We ran HSE06 (partly with r²SCAN force constants) + T-matrix and Boltzmann transport on the W$_{Ga}$ defect in ZnInGaO$_{4}$ (No. 160) (modeled as ordered, net charge +3 per defect, ignoring phonon scattering by free carriers, mean over all directions) (remark: the same calculation in r2SCAN missed its lab check on dopants that give free carriers; the defect's scattering is probably a little low; the real, disordered material conducts heat much less well) and found that its lattice contribution to the thermal conductivity at 300 K with 1 × 10¹⁷ defects per cm³ is 25.4 W/m-K, its k$_{L}$ (300 K, defect conc. 1e18 cm⁻³) is 25.2 W/m-K, its lattice thermal conductivity (LTC) with 1 × 10^19 defects/cm^3 at T = 300 K is 24.0 W/m-K, its lattice thermal conductivity κ$_{L}$ (300 K, 1e20 defects/cm³) is 17.8 W/m-K and its κ$_{L}$ at 300 K with 1 × 10²¹ defects/cm³ is 8.91 W/m-K.

We ran a collision-limit estimate on ωB97M-V//PBE0-D3(BJ) on the gas-phase reaction Bi(iPr)3 → Bi(iPr)2 + iPr (remark: not checked against measurements) and found that its upper limit of log10 k∞ (k∞ in s⁻¹) at 200 °C is 0.0, its upper limit of log10 k∞ (k∞ in s⁻¹) at 300 °C is 3.6 and its upper limit of log10 k∞ (k∞ in s⁻¹) at 400 °C is 6.0.

We ran r²SCAN+rVV10 on tetragonal (P42/nmc) ZrO2 with Ti on 12.5% of the cation sites (clamped to the polar phase's (001) plane at -2% biaxial strain, in its own lowest orientation, one quasi-random Zr28Ti4O64 cell) (remark: this method missed its lab check) and found that its direction-averaged clamped-strain static permittivity is 45.6, its static κ normal to the film at fixed strain, in-plane fourfold axis is 66.2, its ε$_{min}$^S (static, smallest principal value) is 19.2, its intermediate principal static dielectric constant at constant strain is 49.8 and its greatest principal value of the static relative permittivity tensor at zero strain change is 67.7.

We ran r²SCAN+rVV10//rev-vdW-DF2 on solid Cr(C8H10)(CO)3 (C8H10 has SMILES Cc1cccc(C)c1) (molecular solid, P21/m, 2 f.u. per primitive cell) (remark: the same calculation in rev-vdW-DF2 missed its lab check on differences between like compounds) and found that its static energy of sublimation ΔE$_{sub}$, phonons and molecular vibrations excluded is 112.5 kJ/mol and its heat of sublimation at 298 K is 106.5 kJ/mol.

We ran transition-state theory on ωB97M(2)//PBE0-D3(BJ) on the gas-phase reaction AsI3 + H2O → AsI2(OH) + HI (remark: not checked against measurements; the barrier from the reactants' complex may be much higher) and found that its log10 of the pseudo-first-order rate constant in s⁻¹ at 100 Pa of co-reactant and 200 °C is -5.7, its log10 of the pseudo-first-order rate constant in s⁻¹ at 100 Pa of co-reactant and 300 °C is -4.2 and its log10 of the pseudo-first-order rate constant in s⁻¹ at 100 Pa of co-reactant and 400 °C is -3.1.

When W_6 cluster on β-Si$_{3}$N$_{4}$(10-10) with 4.5 NH$_{2}$ and 4.5 NH groups per nm² (lowest-energy isomer identified, without surface reaction) is calculated with GGA-PBEsol (remark: the same calculation in r2SCAN+rVV10 missed its lab check; rests on an intact structure that is metastable against reacting with the surface), the energy per atom relative to the bulk metal is 3.13 eV, the E$_{b}$ = (E$_{slab}$ + n E$_{atom}$ − E$_{cluster}$/slab)/n is 6.01 eV, the fragmentation energy into adsorbed clusters of 4 and 2 atoms is 7.16 eV and the fragmentation energy into adsorbed clusters of 3 and 3 atoms is 7.60 eV.

We ran r²SCAN on InP (No. 216) (under [100] uniaxial compressive stress) and found that its strain energy at 0.8% compressive strain is 0.3 meV atom⁻¹, its strain energy at 2% compressive strain is 1.9 meV atom⁻¹, its strain energy at 4% compressive strain is 7.3 meV atom⁻¹, its strain energy at 6% compressive strain is 16.1 meV atom⁻¹, its strain energy at 8% compressive strain is 28.0 meV atom⁻¹ and its strain energy at 10% compressive strain is 42.5 meV atom⁻¹.

When C on O's site next to Ga on Si's site in α-quartz SiO2 (P3221) (charge 0, spin 1/2, about C1 symmetry, nucleus: C with 1 O at 1.38 Å, 1 Si at 1.83 Å and 1 Ga at 1.89 Å, part of the defect and with the most spin) is calculated with DD-PBE0 on HSE06 geometries, the isotropic ¹³C hyperfine coupling constant is 113 MHz, the dipolar ¹³C hyperfine coupling constant T (A∥ = a$_{iso}$ + 2T) is 72.7 MHz and the local spin population from Voronoi analysis is 0.781 electrons.

When O interstitial at the coincidence-site-lattice interface between Al$_{3}$Sc(111) and Ta-terminated TaN(0001) with the WC structure (0.87 nm² of interface per solute atom, surface cell ratio 1:4, relative rotation 0°, residual TaN strain -1.6% / -1.6%) is calculated with RPBE (remark: the same calculation in r2SCAN missed its lab check; an idealized interface, with no sites tried inside the TaN; the conductor would break within itself first), the Rice-Wang embrittlement energy per solute atom, signed negative for embrittlers and positive for cohesion enhancers, solute ending up on the TaN fracture surface is -2.34 eV.

We ran HSE06 on r²SCAN geometries on an O atom (bonded to 2 In, 1 Ga and 1 Zn at 1.95 to 2.26 Å) in amorphous In-Ga-Zn-O (In:Ga:Zn = 2:3:1) (no defects, quench #2) (remark: such values missed their lab check; a learned potential made the glass) and found that its oxygen-17 quadrupolar coupling C_Q is 2.71 MHz.

We ran PBEsol on HSE06 geometries on Al on Si's site in HfSiO4 (I41/amd) (charge +1, spin 1, about C2 symmetry, nucleus: Al with 4 O at 1.68 to 1.79 Å, part of the defect, 1.79 Å from the atom with the most spin) (remark: a lower, rearranged state exists; not a gapped ground state in this method) and found that its aluminum-27 nuclear quadrupole coupling eQV_zz/h is -16.5 MHz and its local spin population from Voronoi analysis is -0.008 electrons.

When a Zn atom (bonded to 4 O; 3.98 Å from the defect) at an O vacancy (charge +2; the missing O was bonded to 3 Ga; nearest metals Ga at 2.5 Å, Ga at 2.6 Å, Ga at 2.8 Å, Zn at 3.5 Å and Ga at 3.6 Å) in amorphous In-Ga-Zn oxide (In:Ga:Zn = 1:2:1) is calculated with r²SCAN (remark: not checked against measurements; a learned potential made the glass; includes a lasting rearrangement of the glass; without the cell's charged background, about 0.2 eV higher per unit of positive charge; with the core hole its sign may differ), the initial-state Zn 1s core-level shift (CLS) from the mean Zn binding energy in the defect-free film is 0.06 eV and the Zn 1s BE shift (initial state only, same atom, defective minus pristine) is 0.01 eV.

We ran a collision-limit estimate on ωB97M(2)//PBE0-D3(BJ) on the gas-phase reaction In(NMe2)2(OH) → In(NMe2)2 + OH (remark: not checked against measurements) and found that its upper limit of log10 k∞ (k∞ in s⁻¹) at 200 °C is -23.0, its upper limit of log10 k∞ (k∞ in s⁻¹) at 300 °C is -15.9 and its upper limit of log10 k∞ (k∞ in s⁻¹) at 400 °C is -10.9.

When an intermediate in the gas-phase ligand-exchange reaction In(CH$_{3}$)$_{3}$ + Al(CH$_{3}$)$_{2}$Cl → In(CH$_{3}$)$_{2}$Cl + Al(CH$_{3}$)$_{3}$ (2S+1 = 1, both reactant-side and product-side bonds present) is calculated with r²SCAN-D4//ωB97X-D3(BJ) (remark: not checked against measurements), the H − H(separated reactants) at 298 K is -89.5 kJ/mol.

We ran HSE06 (relaxed in HSE06) on a single H substituting for one O in amorphous Ga–Zn oxide of composition Ga:Zn = 1:5 (site-averaged) (remark: a learned potential made the glass; not checked against measurements) and found that its H incorporation energy per atom in the vacancy, referenced to H$_{2}$ gas, charge 0 when empty and +1 when filled, Fermi level at the CBM (negative is favorable) is -0.21 eV and its H incorporation energy per atom in the vacancy, referenced to H$_{2}$ gas, charge +2 when empty and +1 when filled, Fermi level at the CBM (negative is favorable) is -1.13 eV.

We ran r²SCAN+rVV10 on Gd-doped tetragonal (P42/nmc) Hf$_{0.5}$Zr$_{0.5}$O$_{2}$ with Gd on 6.25% of cation sites and compensating vacancies on 1.56% of O sites (film constrained in plane to the (001) net of the polar phase, biaxially strained by +1%, own lowest-energy orientation, alloy modeled by one Hf$_{15}$Zr$_{15}$Gd$_{2}$O$_{63}$ SQS) (remark: the tetragonal cell is distorted, and is tetragonal only on average) and found that its crystal volume per cation-sublattice site is 34.49 Å3 and its mean in-plane stress (tensile positive) is 3.9 GPa.

We ran DFT-LDA on rutile-type TiO$_{2}$ with 2 substitutional Al on the Ti sublattice and 1 vacancy on the O sublattice per 8-formula-unit cell (most stable candidate in the search, 0% biaxially strained (001) layer with Cm symmetry, rutile prototype axes with b ≥ a, monodomain at 0 K with no strain relaxation) (remark: the same calculation in r2SCAN+rVV10 missed its lab check; r2SCAN+rVV10 missed a lab check of how strain shifts anatase's soft mode; undoped rutile TiO2 comes out much too soft) and found that its P$_{ind}$ normal to the film (E = 1 MV/cm, softer sense) is 5.97 μC/cm² and its capacitive energy density at 1 MV/cm (E ⊥ film plane, softer bias direction) is 2.99 J/cm³.

When C dopant at the coincident-lattice interphase boundary between Ru(0001) and body-centred cubic Ta(110) (one impurity atom per 0.76 nm², near-coincidence match of 6:5 surface cells, in-plane rotation 19.5°, misfit accommodated by straining the tantalum 0.2% and -1.8%) is calculated with r²SCAN (remark: this method missed its lab check; an idealized interface, with no sites tried inside the Ta; the conductor would break within itself first), the change in ideal work of separation per segregant atom, Rice-Wang thermodynamic model, segregant on the Ru fracture surface (negative if embrittling) is 0.12 eV and the Δ(2γ_int), solute on the Ru fracture surface is 0.03 J/m2.

We ran rev-vdW-DF2 on a single Nb dopant replacing a host atom 4.4 Å under the Ir(111) surface and found that its vertical position of Nb above the clean surface's outermost atoms is -4.38 Å, its Nb displacement from the ideal lattice site is 0.01 Å, its closest niobium–iridium contact distance is 2.71 Å, its Bader charge on Nb is 1.50 e and its max. host atom displacement is 0.06 Å.

When the gas-phase reaction Hf(NMe2)3(OEt) → Hf(NMe2)2(OEt) + NMe2 is calculated with PBE0-D3(BJ) (remark: not checked against measurements), the DH_298 (bond dissociation enthalpy) is 370.6 kJ/mol and the ΔrS(298 K, 1 bar) is 183 J/(mol K).

When the reaction PH3(g) → PH2* + H* (dissociative adsorption; PH2 goes to the Ga atom and H to the P atom) at two bonded surface atoms (bare Ga and bare P) on clean (110)-oriented In$_{0.5}$Ga$_{0.5}$P surface (periodic surface cell, 1.36 nm²) is calculated with transition-state theory on rev-vdW-DF2//r²SCAN+rVV10 (remark: r2SCAN+rVV10 missed its lab check on barriers; one random arrangement of the alloy), the log10 of the rate in s⁻¹ per unoccupied site for gas-phase reactant at 1 Torr crossing the barrier at 400 °C is -1.1, the log10 of the rate in s⁻¹ per unoccupied site for gas-phase reactant at 1 Torr crossing the barrier at 550 °C is -0.4, the log10 of the rate in s⁻¹ per unoccupied site for gas-phase reactant at 1 Torr crossing the barrier at 700 °C is 0.1, the common logarithm of the rate constant in s⁻¹ for the adsorbed reactant to cross the barrier at 400 °C is 4.4, the common logarithm of the rate constant in s⁻¹ for the adsorbed reactant to cross the barrier at 550 °C is 5.8 and the common logarithm of the rate constant in s⁻¹ for the adsorbed reactant to cross the barrier at 700 °C is 6.8.

We ran RPBE-D3//r²SCAN+rVV10 on atomic H adsorbed on Si(100)-(2×1), with one OH and one H on each dimer, and every OH on the same side of the row (surface coverage 0.85 /nm²) (remark: not checked against measurements; a bond of the surface opens) and found that its E$_{ad}$ (negative values indicate attraction to the surface) is -1.25 eV and its adsorption energy using one-half the total energy of free H$_{2}$ as the zero is 1.04 eV.

When a surface Ru atom (bonded to 6 Al and 4 Ru, and to Cl and Al of the adsorbate; 0.1 Å above the adsorbate-free surface's top heavy atom; one of 2 alike) beside intact adsorbed AlMeCl2 on pristine RuAl(110) (at a coverage of 1.00/nm²) is calculated with r²SCAN on r²SCAN+rVV10 geometries (remark: at best metastable, as a reacted form is lower), the ground-state QTAIM charge of Ru is -1.76 e and the Bader charge on Ru in the core-hole state, including the charge of the hole is -1.53 e.

We ran ωB97M-V/C-PCM//B3LYP-D4 on the aqueous cleavage of the Ge-H bond of GeH(GeH3)2-H (a cluster model of germanium) by NH2O⁻ (3 further explicit waters, etchant at 1 mol/L, direct path with no adduct) (remark: this method missed its lab check) and found that its G$_{rel}$ of the reactant complex (RC) at 25 °C, with the infinitely separated reactants set to zero is 38.6 kJ/mol, its ΔG$_{TS}$ relative to the free reactants at 25 °C (Ge–O formed, Ge–H broken, 2 H transferred) is 119.1 kJ/mol and its Gibbs free energy change from the separated reactants to the product complex at 25 °C is 22.4 kJ/mol.

When a single Mn adatom on graphene is calculated with transition-state theory on r²SCAN+rVV10 (remark: this method missed its lab check on barriers; the prefactor is assumed, and may be tenfold off), the hop frequency per pathway in the easiest direction at 25 °C is 4.8e+10 s⁻¹ and the hop frequency per pathway in the easiest direction at 100 °C is 1.6e+11 s⁻¹.

When gaseous NI3⁺ (doublet, cation of: nitrogen triiodide) is calculated with ωB97X-D3(BJ), the center-to-ligand N-I separation is 1.993 Å and the ∠I–N–I is 120 degrees.

We ran r²SCAN on Al on Ga's site next to interstitial O in beta-Ga2O3 (C2/m) (charge -2, on the Ga site with 6 O at 1.94 to 2.08 Å) and found that its Q_O (Bader, single atom at r = 0.6 Å from the defect centre) is -1.41 e, its Q_Ga (Bader, single atom at r = 1.7 Å from the defect centre) is 1.97 e, its Q_Ga (Bader, single atom at r = 2.0 Å from the defect centre) is 1.94 e, its Q_O (Bader, single atom at r = 2.0 Å from the defect centre) is -1.34 e, its average Bader charge of 2 O atoms 2.5 Å from the defect center (lower-valued of 2 types at that distance) is -1.39 e and its q$_{Bader}$(O) for one atom 2.5 Å from the defect center (higher of 2 distinct values at this distance) is -1.30 e.

We ran rev-vdW-DF2//r²SCAN+rVV10 on ruthenium (10-10) surface, bare before adsorption, with 8.7 × 10¹⁴ O atoms/cm² adsorbed (0.92 nm^2 surface supercell) (remark: r2SCAN+rVV10 missed its lab check on level shifts; r2SCAN+rVV10's magnetism here may be an artefact) and found that its vacuum level relative to the Fermi level is 6.25 eV and its ΔWF vs. unmodified surface is 1.23 eV.

When the gas-phase reaction HN(CH3)2 + Si(NH2)4 → NH3 + Si(NH2)3(N(CH3)2) (second reactant: a molecular model of an amino group; surface modeled: silicon nitride) is calculated with r²SCAN-D4//ωB97X-D3(BJ) (remark: not checked against measurements), the enthalpy of reaction at 298 K is 3.0 kJ/mol.

We ran PBE0-D3(BJ)//ωB97X-D3(BJ) on the gas-phase dissociative ionization e⁻ + GeCl3(OtBu) → GeCl3 + OtBu⁺ (rearranged) + 2 e⁻ (remark: not checked against measurements) and found that its thermodynamic threshold (T = 0 K) is 9.40 eV.

We ran r²SCAN-D4//ωB97X-D3(BJ) on the gas-phase dissociative ionization e⁻ + CF3CH2CHF2 → CF3CH2 + CHF2⁺ + 2 e⁻ (parent molecule: 1,1,1,3,3-pentafluoropropane) and found that its thermodynamic threshold (T = 0 K) is 12.50 eV.

When the Ru$_{Zr}$ defect in monoclinic ZrO$_{2}$ (μ$_{tot}$(q = -1) = 1 μB, μ$_{tot}$(q = -2) = 0 μB) is calculated with r²SCAN (remark: the host also self-traps holes; from an extrapolated curve; such barriers missed their lab check, and real ones can be far lower), the classical hole-capture energy barrier from the crossing of the configuration-coordinate curves, initial charge -2 is 1.85 eV.